Simulation summary

Formula; Space group; System; Functional; Volume [Å3/atom]
Tl3SeO3F3; R3m; -; DFT-LDA; 15.9
NaLiZnS2; P3m1; +1.5% (0001) biaxial strain; PET-OMat-S (machine-learned potential); 19.2